According to harmonic transition-state theory on r2SCAN+rVV10//rev-vdW-DF2, the decomposition of surface-bound NH₃ to surface-bound NH₂ and H on Mo(110) with 6.2 coadsorbed Br atoms per nm² (1.12 nm² surface supercell) (remark: the same calculation in rev-vdW-DF2 missed its lab check on clean surfaces' barriers; any barrier to entering the layer is left out) has a log10 of the reaction probability per collision from the gas (300 °C, if the layer doesn't block it) of -1.2.
According to harmonic transition-state theory on optB88-vdW//rev-vdW-DF2, the reaction CH3OH* → CH2OH* + H* on Ru(0001) precovered with 1.3 (EtCp) per nm² (1.59 nm² cell) (remark: the same calculation in rev-vdW-DF2 missed its lab check on clean surfaces' barriers; any barrier to entering the layer is left out) has a log10 of the reaction probability per collision from the gas (300 °C, if the layer doesn't block it) of -4.6.